Task: estimate the ωB97X-D3(BJ) result for gaseous BBr3(CO)⁻ (doublet, anion of: tribromo(carbonyl)boron).
Answer: largest bromine–boron–carbon bond angle 112 deg